| crystal | space group | case | theory | remark | result |
|---|---|---|---|---|---|
| Ga<sub>4</sub>NPAs<sub>2</sub> | Pmm2, orthorhombic | Sb<sub>N</sub>, 1 of 4 replaced | HSE06 hybrid DFT | doubtful: the average over energy may be far from the value at the Fermi level itself, and can even change the other way | density of states within about 0.4 eV of the Fermi level 0.014 states/eV per atom |
| SnGe<sub>11</sub> | C222, orthorhombic | Va<sub>Ge</sub>[0] (site 2 of 5), Sn-rich case, periodic cell with 24 atoms | DFT-LDA | - | defect formation energy 2.47 eV |
| MgCdZn<sub>4</sub>O<sub>6</sub> | - | (100) surface slab, t<sub>film</sub> ≈ 13 Å, surface ∥ parent {001}_tet, Sn replacing the outermost Zn | TASK | - | calculated band gap 2.17 eV |
| WMoS2Te2 | P21/m | Bi substituting for Mo, 1 in 4 | optB88-vdW | doubtful: it includes the strain energy of another functional's geometry | substitution energy 3.33 eV |
| Al<sub>6</sub>AsP<sub>5</sub> | R3, rhombohedral | - | MS2 | - | hole mass (harmonic mean over directions) 0.457 m_e |
| Cd2SnBr6 | C2/m | In substituting for Cd, 1 in 8 | PBE0 | - | calculated gap between filled and empty levels 1.658 eV; net spin moment of the cell 1 μB; largest spin moment on one atom 0.411 μB |
| SrAu<sub>2</sub>SnS<sub>4</sub> | I222, orthorhombic | - | PBEsol+D3(BJ) | doubtful: it includes the strain energy of another functional's geometry | energy of formation -0.74 eV per atom |
| BaZrF<sub>6</sub> (barium hexafluorozirconate) | Cmme, orthorhombic | Cl<sub>F</sub> (3-fold site), 1 of 24 replaced | PET-MAD-S 1.6 (machine-learned potential) | - | substitution energy 2.78 eV |